First-principles data

Formula & System & Functional & Result \\
\hline
aqueous [TeCl3(OH)(H2O)] & distorted square pyramidal, singlet & ωB97M-V/SMD//B3LYP-D4 with no outer waters & intrinsic atomic orbital charge on Te 1.79 e; mean intrinsic atomic orbital charge per Cl ligand -0.50 e; intrinsic atomic orbital charge on the hydroxide ligand -0.41 e; intrinsic atomic orbital charge on the water ligand 0.14 e; intrinsic atomic orbital charge on the most positive H 0.438 e \\
[TeO2F2(OH)2]²⁻(aq) & octahedral, singlet & ωB97M-V/SMD//B3LYP-D4 with no outer waters & intrinsic atomic orbital charge on Te 2.80 e; mean intrinsic atomic orbital charge per F ligand -0.69 e; mean intrinsic atomic orbital charge per hydroxide ligand -0.55 e; mean intrinsic atomic orbital charge per oxo ligand -1.16 e; intrinsic atomic orbital charge on the most positive H 0.397 e \\